Calculations on the reaction Si-N + H2S → Si-SH + H-N of one molecule with one Si-N bond in hydrogenated amorphous silicon carbonitride (SiCN:H) with 39% H (modelled as Si36N22C28H54) (at one 1.81 Å bond picked as typical, with the attacked Si bonded to 1 H, 1 N and 2 C, and the leaving N to 3 Si at angles of 109° and 123° to the bond, before the molecule comes) with r2SCAN+rVV10 (remark: the glass is a bond-switching model) yield a Bader charge of the attacked Si of 2.77 e and a Bader charge of the leaving N of -2.29 e.